DFT results

With r²SCAN+rVV10 on rescaled rev-vdW-DF2 geometries, we obtain for atomic S on the Si-terminated NbSi2(10-12) surface (1.0 S atoms/nm², most stable site) (remark: the same calculation in rev-vdW-DF2 missed its lab check on pure metals) an energy change on adsorbing one sulfur atom from gaseous H2S, leaving H2 in the gas phase (negative if energy is released) of -2.18 eV.
With HSE06, we obtain for a Si DB (3 N back-bonds) with As on the Si site, Si3N4 on polar GaN, near-interface (interface 2 between GaN (N face, (000-1)) and amorphous Si3N4, 5.1 Å into the Si3N4) (remark: one site in one model) a total spin moment in charge state -1 of 1 μB, a nearest-neighbor distance of the As atom, to N, charge state -1 of 1.839 Å, a partial charge of the arsenic atom from intrinsic atomic orbitals, charge state -1 of 0.65 e and a Hirshfeld spin moment of the As atom carrying the most spin, charge state -1 of 0.56 μB.
With HSE06 ΔSCF on r²SCAN+rVV10 geometries, we obtain for a Ru atom (in HO4Ru; bonded to H and 4 O, and to 2 Si of the surface) of reacted RuO4 (split into HO3Ru (with H from the slab, on Si) and O (on Si)) on Si(110), with one H on each top Si atom (coverage 0.80 per nm²) (remark: not checked against measurements; other products may be lower; less sure for a transition metal in a compound) a ruthenium 3d5/2 core-electron binding energy shift (ΔCEBE) from Ru bonded to 4 O in gaseous RuO4 of -10.80 eV.
With r²SCAN with half a core hole, we obtain for an O atom (neighbours Ga at 1.86 Å (which has 4 O), Ga at 1.91 Å (4 O), In at 2.10 Å (5 O); 1.48 Å from the defect) at an O vacancy (charge +2; the missing O was bonded to 1 In and 2 Ga; nearest metals Ga at 1.9 Å, In at 2.0 Å, Ga at 2.2 Å, In at 2.9 Å and Ga at 3.6 Å) in amorphous 2:3:1 indium-gallium-zinc oxide (1 eV broadening applied, energy calibrant: measured ZnO peak) (remark: such values missed their lab check; a learned potential made the glass; includes a lasting rearrangement of the glass) a rising-edge energy at 0.25 Mb in the O K-edge absorption spectrum of 532.30 eV, a centroid energy of the O K-edge absorption spectrum between 528 and 548 eV of 538.96 eV, an energy of the 1st of 4 peaks in the oxygen K-edge X-ray absorption spectrum of 533.8 eV, an O K-edge XAS peak position (peak 2 of 4) of 535.8 eV, an energy of the 3rd of 4 peaks in the O K-edge XAS spectrum of 538.6 eV and an O K-edge NEXAFS peak position (4th of 4) of 545.6 eV.